We ran GGA-PBEsol on La3Bi2Se (space group Immm, No. 71) and found that its wavenumber of the lowest-lying optical phonon at the Brillouin zone centre (negative if imaginary) is 49.44 cm^-1.
We ran PET-MAD-S 1.6 (machine-learned potential) on Ti2MoGa2 (space group C2/m) and found that its VRH shear modulus G is 61.89 GPa, its isotropic Young's modulus in the Voigt–Reuss–Hill (VRH) scheme is 159.8 GPa, its Voigt-Reuss-Hill Poisson ratio ν_VRH is 0.291, its longitudinal sound velocity v_l (polycrystalline) is 5.444 km/s, its polycrystalline transverse sound velocity is 2.956 km/s and its Debye temperature Θ_D from the average sound velocity is 393.6 K.
When V2Au (space group C2/m, No. 12) (-2.4% strain applied along the [001] axis) is calculated with GGA-PBEsol, the mean atomic volume is 14.2 Å^3/atom.
When V3Re2WP6 (space group P-31m) is calculated with r²SCAN, the heat of formation is -0.61 eV per atom.